Computed values

When the etch step (*O)2SiF2 + H2O(g) → (*O)SiF2(OH) + *OH (H2O breaking the Si-O back bond) on a-SiO2 with 4.1 OH/nm² (initial Si site coordination: 2 F at 1.58/1.58 Å + 2 O at 1.59/1.61 Å, A_cell = 1.45 nm²) is calculated with r2SCAN+rVV10 (remark: not checked against measurements; one patch of a glass that a learned potential made; one site of one small amorphous model; the reference surface relaxed to a lower form; the surface is metastable, as it has a lower form), the adsorption energy before reaction (negative if bound) is -0.44 eV, the product energy with respect to the separated reactants is -0.24 eV and the reaction energy ΔE = E(product) − E(separated reactants), most favorable site found is -0.40 eV.
We ran r2SCAN+rVV10 on the reaction SiH2(g) → SiH2* (addition to dangling bonds; the Si atom bridges the two sites) at neighbouring atoms of two dimers in one row (bare Si and bare Si) on clean Si(001) 2×1 (surface supercell of 2.36 nm²) (remark: not checked against measurements; a structure isn't fully relaxed; one of the step's bonds has already formed) and found that its adsorption energy before reaction (negative if bound) is -3.72 eV.
We ran RPBE//r2SCAN+rVV10 on the etch step (*Ge)2(*GeCl)SiCl + HCl(g) → (*Ge)2SiCl2 + *GeHCl (HCl breaking the Si-Ge dimer bond) on Si0.5Ge0.5(100)-2×1 with one Cl saturating the dangling bond of each dimer atom (at the silicon atom that originally has one 2.04 Å Si-Cl bond and 2.38, 2.39 and 2.46 Å Si-Ge bonds, losing the 2.46 Å bond, 1.22 nm² per cell) (remark: not checked against measurements; one random arrangement of the alloy) and found that its reactant adsorption energy (negative if bound) is 0.04 eV and its energy of reaction (infinitely separated reactants to product) is 0.80 eV.